[PBEsol] Ru in P63/mmc, compressed along the [2-1-10] axis, cell otherwise free to relax: σ_true (compression positive) at compressive strain ε = 12% = 101.4 GPa